At the r²SCAN level, the (101) surface of Cd11V(CN2)12 (C2/m) shows a surface energy per unit area of 0.43 J/m^2.